Computed values

Y3AlN2 (P63/mmc, hexagonal); rev-vdW-DF2; net spin moment 0.00 μB per atom
CoAl(BO3)2 (R-3, rhombohedral); r²SCAN+U; net spin moment 0.00 μB per atom
VTcTe (F-43m); r²SCAN+rVV10; net spin moment 0.00 μB per atom
Ti7Pd9Sb9 (C2, monoclinic); r²SCAN; net spin moment 0.00 μB per atom
KSbO2 (Pbcm, orthorhombic); r²SCAN+rVV10; net spin moment 0.00 μB per atom
Hf2TaBe2Ge2 (Immm, orthorhombic); r²SCAN; net spin moment 0.00 μB per atom
CrMo8O27 (Ama2, orthorhombic); r²SCAN+U; net spin moment 0.00 μB per atom
ZnIn2Se3 (R3m, rhombohedral); r²SCAN; net spin moment 0.00 μB per atom
Cs2ScP2O6ClF2 (P-3m1, trigonal); r²SCAN; net spin moment 0.00 μB per atom
CaCo2O4 (Pmmn); r²SCAN+U; net spin moment 0.00 μB per atom
W15Te6Se10S14 (P-6, hexagonal); r²SCAN+rVV10; net spin moment 0.00 μB per atom
Ga22O5Se23 (Cm); r²SCAN; net spin moment 0.00 μB per atom
LaPtTaO6 (P312, trigonal); r²SCAN; net spin moment 0.00 μB per atom
Ti5HgB8 (R-3m, rhombohedral); r²SCAN; net spin moment 0.00 μB per atom
LiAgBeSiTe4 (I-4, tetragonal); r²SCAN+rVV10; net spin moment 0.00 μB per atom
Ba4SrCo2N4 (P21/c, monoclinic); r²SCAN; net spin moment 0.36 μB per atom
ZrPo3 (P21/m, monoclinic); r²SCAN+rVV10; net spin moment 0.00 μB per atom
Th3SnO8 (P2/c, monoclinic); r²SCAN; net spin moment 0.00 μB per atom
Mg3As2I12 (P2/m, monoclinic); HSE06; net spin moment 0.00 μB per atom
Hg2CdZnSe4 (P-42m, tetragonal); r²SCAN+rVV10; net spin moment 0.00 μB per atom
NiGeTe (Pca21, orthorhombic); r²SCAN; net spin moment 0.00 μB per atom
CaTiO2 (P63/mmc, hexagonal); r²SCAN+U; net spin moment 0.00 μB per atom
PbAs (P63/mmc, hexagonal); LDA; net spin moment 0.00 μB per atom
Mg2Ti5N7 (C2/m); r²SCAN; net spin moment 0.00 μB per atom